Computed values

r²SCAN predicts that LaY2Co6 (P6/mmm) has a mean Bader basin volume (La) of 21.1 Å³, a mean Bader basin volume (Y) of 15.8 Å³ and a mean Bader basin volume (Co) of 18.7 Å³.
r²SCAN gives calcium metatantalate (C2/m) a shear modulus of 56.6 GPa, a Young's modulus of 145 GPa, a Poisson ratio of 0.28, a density of 6.68 g/cm³, a hydrostatic bulk modulus of 103 GPa and a universal anisotropy index of 0.90.